Simulation summary

Calculations on titanium atom replacing selenium in a free-standing InSe monolayer with HSE06 (remark: the same atoms are lower as another defect; such sites, shapes and spins missed their lab check) yield an out-of-plane height of Ti above the monolayer's outer atomic plane in the -1 charge state of 0.38 Å and a Bader charge of the Ti atom in charge state -1 of 1.09 e.